DFT results

formula  system  functional  remark  ¹¹⁵In isotropic hyperfine coupling constant [MHz]  principal ¹¹⁵In hyperfine coupling constant of least magnitude [MHz]  intermediate-magnitude principal value of the ¹¹⁵In hyperfine tensor [MHz]  largest-magnitude eigenvalue of the In-115 hyperfine matrix [MHz]
am-InGaZnO4  In atom (neighbours O at 2.01, 2.05, 2.08, 2.30 and 2.34 Å; nearest metal Ga at 3.14 Å; 4.95 Å from the defect) at an O vacancy holding two H (charge +1; as two H on metals; the missing O was bonded to 1 Ga and 2 Zn; nearest metals Zn at 1.7 Å, Zn at 2.6 Å, Ga at 3.5 Å, Zn at 3.5 Å and Zn at 3.5 Å)  DFT-r2SCAN  a learned potential made the glass; this method's Ga and In couplings were 30 to 70% too small in two measured radicals; the isotropic part lacks core polarization; this form is never the stable one in HSE06  15.3  14.6  14.6  16.7